With r²SCAN ΔSCF, we obtain for the nearest metal to an H on metal at an O vacancy holding one H (charge +1) in amorphous phase of In-Ga-Zn-O with 4:1:1 cation stoichiometry (remark: not checked against measurements; a learned potential made the glass; without the cell's charged background, about 0.2 eV higher per unit of positive charge; some sites include a lasting rearrangement of the glass) an In 3d binding energy minus its mean value in the defect-free film (averaged over 8 In sites) of 0.16 eV, a lowest In 3d binding energy shift among 8 In sites with respect to the In average in the defect-free film of -0.09 eV, an In 3d core-level binding energy shift relative to the In average in the defect-free film (maximum over 8 sites where the atom is In) of 0.49 eV, an In 3d XPS binding energy shift from the indium average of the defect-free film, mean of the 5 sites coordinated to 4 O and 1 H of 0.15 eV and an In 3d XPS binding energy shift from the indium average of the defect-free film, mean of the 3 sites coordinated to 5 O and 1 H of 0.18 eV. Calculations on the reaction AlCl3(g) → AlCl2* + Cl* (dissociative adsorption) at the two atoms of one dimer (bare Si and bare Si) on otherwise H-terminated Si(001)-(2×1) (in-plane supercell area of 2.36 nm²) with rev-vdW-DF2//r²SCAN+rVV10 (remark: not checked against measurements) yield a ΔE_ads of the pre-reaction complex (negative when bound) of -2.18 eV and a reaction energy relative to the separated reactants of -2.04 eV. With RPBE at r²SCAN's lattice, we obtain for the vacancy-C pair (V(O)–C(O)) in α-Al2O3 (charge 0, C1 symmetry, local vibrational mode: the 2nd highest of 2, mainly a stretch of Al-C) (remark: its lab check passed, but had no case like this; may lie within the host's longitudinal optical band) an ω_harm of 886 cm^-1. Calculations on MoO2Cl2 adsorbed on a full inhibitor layer of acetylacetone (enol) (bound by Hacac → C5H7O2* + ½ H2; 2.7 per nm²), less one molecule per cell, on bare copper(111) (1.48 nm² supercell, gas pressure 10 Pa) with transition-state theory on rev-vdW-DF2//r²SCAN+rVV10 (remark: not checked against measurements; with estimated vibrations) yield a log10 of the equilibrium fractional coverage of the molecular (non-dissociated) precursor state at 400 °C, ignoring its reactions of -3.7.